Calculated properties

We ran r2SCAN meta-GGA on Sr₂Cu₂TeSeF₂ (P4mm) and found that its mean atoms-in-molecules (AIM) basin volume for Sr is 17.3 Å^3, its mean atoms-in-molecules (AIM) basin volume for Cu is 14.4 Å^3, its mean atoms-in-molecules (AIM) basin volume for Te is 35.1 Å^3, its mean atoms-in-molecules (AIM) basin volume for Se is 28.3 Å^3 and its mean atoms-in-molecules (AIM) basin volume for F is 14.2 Å^3.